Simulation summary

According to PBEsol on HSE06 geometries, a carbon atom occupying an oxygen lattice site in bixbyite In₂O₃ (Ia3̄, No. 206) (charge +3, spin 1/2, about C1 symmetry, nucleus: In with 5 O at 2.04 to 2.33 Å, 3.8 Å from the atom with the most spin) (remark: this charge is never the stable one) has a C_Q(¹¹⁵In) of 368 MHz and a site spin magnetisation (Voronoi-cell integration) of 0.029 electrons.